DFT results

At the r²SCAN level, a complex of a vanadium-on-Si substitution and a H interstitial defect in 4H-silicon carbide (4H polytype, charge 0, Cs symmetry, local vibrational mode: the highest of 3, mainly a stretch of C-H) (remark: rough, as the stretch pulls hard on its neighbours) shows a change in harmonic wavenumber upon deuteration at the defect's H site of -761.2 1/cm, a ν(H)/ν(D) (harmonic, H → D at the defect) of 1.367 and a Δν_harm (¹²C→¹³C, one C at 1.11 Å from defect H) of -7.1 1/cm. According to r²SCAN, the C_O–Hᵢ pair in o-hafnium oxide (Pca2₁, orthorhombic) (charge -3, at a 4-fold site of O, C1 symmetry, local vibrational mode: the 4th highest of 4) (remark: its lab check passed, but had no case like this) has a harmonic isotope shift ν(¹³C) − ν(¹²C) for substitution of the defect C atom of -25.1 1/cm. At the r²SCAN level, interstitial O in monoclinic ZrO2 (P21/c) (charge +2, C1 symmetry, local vibrational mode: the only one) (remark: its lab check passed, but had no case like this; may lie within the host's longitudinal optical band) shows an isotopic shift in harmonic frequency when the defect's ¹⁶O is replaced by ¹⁸O of -23.0 1/cm. According to r²SCAN, the Se_Si–Hᵢ pair in diamond cubic silicon (Fd3̄m, cubic) (charge +1, C3v symmetry, local vibrational mode: the highest of 2, mainly a stretch of Si-H) has a change in harmonic wavenumber upon deuteration at the defect's H site of -555.3 1/cm, a ν(H)/ν(D) (harmonic, H → D at the defect) of 1.394 and a change in harmonic wavenumber when one silicon-28 atom 1.51 Å from the defect's hydrogen is replaced by silicon-30 of -1.9 1/cm.